{"formula": "CoNi2Si6", "sg": "I4/mmm", "case": "+0.5% biaxial strain in the (110) plane", "xc": "DFT-PBE", "volume [Å³/atom]": 13}
{"formula": "Sc3LaC", "sg": "Pm-3m", "xc": "rSCAN", "volume [Å³/atom]": 21}